Computed values

DFT (PBEsol) gives orthorhombic NiFeGe<sub>2</sub>(010) surface (Pmn2<sub>1</sub>, orthorhombic) (thickness t = 16.4 Å) (remark: doubtful) an average nearest-neighbor distance of 2.330 Å, a z<sub>max</sub> − z<sub>min</sub> of the slab's atomic positions of 15.68 Å and a shortest interatomic contact of 2.308 Å.
DFT (PBEsol) predicts that rhombohedral Cd<sub>4</sub>MgSe<sub>3</sub>Te<sub>2</sub>(11-20) surface (R3m, rhombohedral) (thickness t = 6.6 Å) has an average nearest-neighbor distance of 2.620 Å, a z<sub>max</sub> − z<sub>min</sub> of the slab's atomic positions of 5.074 Å and a shortest interatomic contact of 2.523 Å.